1. Sc2Ir3Bi (P4/nmm, #129): DFT (r2SCAN) V/N 19.6 Å³/atom
2. BaLa8 (I4/mmm, #139): r2SCAN+rVV10 bulk modulus K 21 GPa
3. pyrite-type CdS2: DFT-LDA magnetization M 0.00 μB/atom
4. Hf6Tl3C4 (P-6m2), (0001) surface: DFT (r2SCAN) surface formation energy 0.72 J m-2